Calculated properties

Compound  Space group  Functional  Calculated density [g/cm3]  Average nearest-neighbor distance [angstrom]  Cell parameter a [angstrom]  c [angstrom]  Average of the 6 shortest interatomic distances from the F site [angstrom]
Na₂HF  P4/mmm  HSE06  2.100  2.351  3.331  4.702  2.354